Calculated properties

At the optB88-vdW level, HgCN2 [P21/c] (at 4 GPa) shows a calculated lowest direct band-gap energy E_dir of 2.176 eV. At the GW (G0W0 from r2SCAN) level, tetragonal VNbO5 [P4/nmm, no. 129] (uniaxially strained by -1% along [001]) shows a calculated lowest direct band-gap energy E_dir of 3.194 eV. According to PBEsol, monoclinic In2Li4Ca3 [C2/m, no. 12] has an atomic volume of 24.1 Å³/atom. At the r2SCAN level, tetragonal Al2CuCo [P4/mmm, no. 123] (at the lattice parameters of RuCuAl2) shows a calculated bandgap of 0.00 eV. At the PBEsol level, Ti2W3O12 [Pbcn] shows a magnetic moment per atom of 0.11 μB/atom. At the HSE06 level, trigonal ZnGeF6 [P-31c, no. 163] shows a calculated bandgap of 7.05 eV. According to WC, cubic Cu7Nb [Fm-3m, no. 225] has a DOS within ~0.2 eV of EF of 0.792 states/eV per atom, an electron spin polarization in an energy window around EF of 13.12 % and a maximum local spin moment of 0.586 Bohr magnetons. According to PBEsol, orthorhombic PdIrHf [Cmcm, no. 63] has an atomic volume of 16.6 Å³/atom. According to rVV10, monoclinic PdNbTaSe6 [Cm, no. 8] has a DOS within ~0.2 eV of EF of 0.166 states/eV per atom. According to r2SCAN, orthorhombic PdZrGe [Pnma, no. 62] has an atomic volume of 17.1 Å³/atom. According to PET-OMat-S (machine-learned potential), rhombohedral Zn6MgS7 [R3m, no. 160] has an atomic volume of 20.6 Å³/atom. According to r2SCAN+D3(BJ), HfTaSnSe6 [P3m1] has an a-axis length of 3.691 Å, a c-axis lattice parameter of 18.65 Å, a mass per unit volume of 7.184 g/cm³ and a nearest-neighbor distance averaged over all atoms of 2.653 Å. According to HSE06, ZnCdMnNbO6 [P1] (spins alternating (010) planes) (remark: doubtful: it includes the strain energy of another functional's geometry) has an E − EFM (FM-initialized reference) of -5.41 meV per Mn atom. At the HSE06 level, PtCu3 [Pm-3m] (+1.5% uniaxial strain along [110]) shows a calculated bandgap of 0.00 eV. As measured, unstrained PtCu3 (ordered L1_2, Pm-3m) has a band gap of 0 eV (metallic, no gap). At the r2SCAN0 level, rhombohedral TiZr3S8 [R-3m, no. 166] (at p = 2 GPa) shows a calculated lowest direct band-gap energy E_dir of 1.953 eV. According to LAK, monoclinic Al7Ti3 [C2/m, no. 12] has a DOS within ~0.2 eV of EF of 0.433 states/eV per atom. According to PET-MAD-S 1.6+D3(BJ) (machine-learned potential), borazine (BNH2) (at p = 0.5 GPa) has a lowest Γ-point phonon frequency excluding acoustic modes (imaginary reported as negative) of 50.34 cm^-1. At the GLLB-SC level, Pb6STe5 [C2/m] (remark: doubtful) shows a directionally averaged hole effective mass (harmonic mean) of 0.159 m_0. According to PBEsol, orthorhombic CuAu7 [Fmmm, no. 69] has an atomic volume of 16.4 Å³/atom. At the HSE06 level, CdTiN2 [I-42d] shows an effective mass of electrons of 0.63 m_0. According to r2SCAN, Pt7Ge [Fm-3m] has a ΔHf of -0.13 eV per atom. According to LDA, Y3N2 [R-3m] has a ΔHf of -1.66 eV per atom. According to r2SCAN, tetragonal Ag4Sc5Si [P4/mmm, no. 123] has an atomic volume of 19.5 Å³/atom. According to MVS, tetragonal FePd2Ni [P4/mmm, no. 123] has a magnetic moment per atom of 1.18 μB/atom.